ordered W₀.₇₅Mo₀.₂₅Se₂ in P-6m2, ε_biax = +2.4% in the (0001) plane, all other strains zero / PBE0 / calculated bandgap energy 1.74 eV